crystal; space group; theory; result
CaB2O4; Pbcn; DFT (r2SCAN); "elastic stiffness C44 17.1 GPa; elastic stiffness C55 28.1 GPa; elastic stiffness C66 72.2 GPa"
Ta2Mo5; R-3m; DFT (r2SCAN); "elastic stiffness C11 401 GPa; elastic stiffness C12 175 GPa; elastic stiffness C13 197 GPa; elastic stiffness C33 360 GPa; elastic stiffness C44 133 GPa; elastic stiffness C14 -26.1 GPa"
LuFe4Ge2; Pnnm; DFT (r2SCAN); "elastic stiffness C11 163 GPa; elastic stiffness C12 87.3 GPa; elastic stiffness C13 111 GPa; elastic stiffness C22 199 GPa; elastic stiffness C23 68.2 GPa; elastic stiffness C33 252 GPa"
Sr3ScAs3; Pnma; r2SCAN+rVV10; "elastic stiffness C11 62.9 GPa; elastic stiffness C12 32.6 GPa; elastic stiffness C13 25.7 GPa; elastic stiffness C22 85.1 GPa; elastic stiffness C23 32.1 GPa; elastic stiffness C33 67.7 GPa"